{"formula": "W2Re2SSe7", "sg": "Pm", "xc": "r2SCAN+D3(BJ)", "min. S–1NN distance [Å]": 2.354, "longest S bond length in the first coordination shell [Å]": 2.399}